DFT results

Task: estimate the DFT-r2SCAN result for LiY2CuSe4 in Pmc21.
Answer: r2SCAN high-frequency relative permittivity 6.73